r2SCAN+rVV10 run on a-SiOCN containing 11 at.% H (Si40O40N18C10H14 cell), reaction Si-C + CH3OH → Si-OCH3 + H-C of one molecule with one Si-C bond, one bond chosen as representative, 1.84 Å long, coordination 1 O + 3 C at the attacked Si and 2 H + 2 Si at the leaving C, angles to the bond at that C 105°, 109°, 114° (remark: not checked against measurements; the glass is a bond-switching model) finished: E(pre-reaction complex) − E(empty glass) − E(free molecule) = -0.81 eV